First-principles data

## SrAu2Ga (No. 166)
DFT (r2SCAN) results
heat of formation: -0.61 eV/atom

## C26H24CoF2N8O10 (No. 2)
r²SCAN+rVV10 results
μ_Co: 2.58 μ_B

## β-iron phosphate
r²SCAN + SOC results
magnetic anisotropy energy density: -0.096 MJ/m³
E_MAE: -0.057 meV per magnetic atom

## Sc3AuZn8 (No. 160)
DFT (r2SCAN) results
width of the hyperbolic frequency range: 0.00 eV
average interband ε₂ between 800 and 2500 nm: 53